When PtSe₂ (Pa3̄, cubic) is calculated with GGA-PBEsol, the calculated band gap is 0.00 eV. Experiment gives PtSe2 (1T, P-3m1) a band gap of 0.62 eV (film, bilayer, scanning tunneling spectroscopy).
We ran MACE-MPA-0 (machine-learned potential) on the (101̄0) surface of LaRh₂ (P6₃/mmc, hexagonal) (film 13.9 angstroms in thickness) and found that its surface energy is 1.27 J/m².
When Si on the N site (site 6 of 8) in Al₃GaN₈Sc₄ (Cm, monoclinic) (substituted fraction x = 1/24) is calculated with HSE06 hybrid DFT, the calculated widest gap near the Fermi level is 0.833 eV, the calculated gap between filled and empty levels is 0.833 eV, the net spin moment of the cell is 1 μB and the largest spin moment on one atom is 0.065 μB.
When Sn3Ge2SiN8 (R3m) is calculated with HISS, the calculated widest gap near the Fermi level is 2.617 eV and the calculated gap between filled and empty levels is 2.617 eV.
We ran optB88-vdW on neutral antisite Sn on the Ti sublattice (site 2 of 2) in NbSnTi₂ (Ama2, orthorhombic) (32-atom supercell, elemental reference states) (remark: doubtful: it includes the strain energy of another functional's geometry) and found that its formation energy is 1.03 eV.
We ran GGA-PBEsol on GaGeMn₂ (I4mm, tetragonal) and found that its net magnetic moment is 0.00 μB per atom.
When the neutral Al self-interstitial in AlGa₂P₃ (Cm, monoclinic) (36-atom supercell, elemental reference states) is calculated with SevenNet-l3i5 (machine-learned potential), the formation energy is 1.91 eV.
We ran GGA-PBEsol on O on the F site in CdF₆GaIn (P312, trigonal) (substituted fraction x = 1/18) and found that its net spin moment of the cell is 1 μB.